First-principles data

formula; system; method; remark; Fermi level position with respect to the VBM for 10×10¹³ holes/cm² [meV]; Fermi level position with respect to the VBM for 3×10¹³ holes/cm² [meV]; Fermi level position with respect to the VBM for 1×10¹³ holes/cm² [meV]; EF relative to the CBM (ns = 1×10¹³ cm⁻²) [meV]; EF relative to the CBM (ns = 3×10¹³ cm⁻²) [meV]
an α-In2Se3-type monolayer of Ga2Se3 in its polar form; the polar form is taken with its fourfold metal below and sixfold above, doped by two symmetric gates, carriers at 300 K, atoms held fixed; r2SCAN+rVV10; "not checked against measurements; rough if the carriers fill a light pocket"; -64; -3; 35; 11; 77